Calculated properties

At the HSE06 hybrid DFT level, monoclinic Mg2Pb5S5Se2 in No. 8 (lattice parameters set to Mg2Cd5S5Se2 values) shows a computed Eg (direct) of 1.739 eV and a median ħω of optical transitions of 4.089 eV.